Task: estimate the r2SCAN+rVV10 result for Ga2Al2P3As (P3m1).
Answer: atomic volume 20.9 Å³ per atom

Task: estimate the MACE-MPA-0 (machine-learned potential) result for CoPdPt2 (P-1, no. 2).
Answer: atomic volume 14.7 Å³ per atom

Q: What does r2SCAN+rVV10 give for Se3Sn2TeZn2 (Cm, no. 8)?
A: The atomic volume is 27.7 Å³ per atom.

Task: estimate the r2SCAN+D3(BJ) result for BeBr4Zn (I222, no. 23).
Answer: atomic volume 28.6 Å³ per atom